| compound | space group | system | method | remark | result |
|---|---|---|---|---|---|
| AgAuPd₄Sn₂ | P4/nmm | 2:2 superlattice | r²SCAN | - | average DOS within approximately ±0.4 eV of the Fermi level 0.383 states/eV per atom |
| In2Se | R-3m | - | r²SCAN | - | average DOS within approximately ±0.4 eV of the Fermi level 0.300 states/eV per atom |
| Ag2BrI | - | sheet | SCAN | - | computed band gap Eg 2.01 eV |
| CrHfN₄Ti₂ | Cm | - | HSE06 | doubtful | largest on-site spin moment 2.245 μ_B |
| Ag₂FeNiZn₄ | P4/mmm | - | PBEsol | - | computed band gap Eg 0.00 eV |
| AgC₂N₃ | Cmcm | - | SevenNet-0+D3(BJ) (machine-learned potential) | - | highest zone-center phonon frequency of the computed cell 2333 cm^-1 |
| BaSrMgZnN | Pmmm | 3 + 3 superlattice | HSE06 | - | computed band gap Eg 0.00 eV |
| HfTiIr2 | P4/mmm | 1 + 1 superlattice | TPSS | - | average DOS within approximately ±0.4 eV of the Fermi level 0.887 states/eV per atom |
| As₄BaSrZr₂ | P-6m2 | 1:1 superlattice | r²SCAN | - | average DOS within approximately ±0.4 eV of the Fermi level 0.169 states/eV per atom |
| GeNiPt | P4/nmm | - | r2SCAN-L | - | computed band gap Eg 0.00 eV |
| NbS₄Ta | P-6m2 | 1:1 superlattice | r2SCAN+D3(BJ) | - | formation enthalpy -1.28 eV/atom |
| As₂STe₂ | - | two-dimensional crystal | rVV10 | - | ionisation energy 5.16 eV |
| CoNiIr4Si4 | P-3m1 | 1 + 1 superlattice | HSE06 | - | average DOS within approximately ±0.4 eV of the Fermi level 0.215 states/eV per atom; polycrystalline shear modulus in the Voigt-Reuss-Hill approximation 113.8 GPa; Young's modulus (Voigt–Reuss–Hill average) 295.6 GPa; C11 381.0 GPa; C12 181.2 GPa; C13 156.4 GPa |
| SrInBi2 | P4/mmm | - | r2SCAN+D4 | - | average DOS within approximately ±0.4 eV of the Fermi level 0.391 states/eV per atom |
| At₂Pb | - | two-dimensional crystal, 180°-twisted bilayer, At-on-At stacking | r2SCAN+rVV10 | - | ionisation energy 5.95 eV |
| LuHfMnNi2 | Pmmm | 1 + 1 superlattice | PBEsol | - | volume 15.8 Å³ per atom |